Calculated properties

SrMg3PbN4 in P1, Cm ordered phase, 36% dissimilar pairs by r2SCAN meta-GGA (remark: doubtful: a label or description may not fit the structure that was computed) => energy relative to the Cm order with 46% unlike pairs -0.004 meV/atom
Hg2Zn3Se2STe2 in P1, Cm order with 54% unlike pairs by DFT (PBEsol) => energy relative to the Cm order with 46% unlike pairs 0.885 meV/atom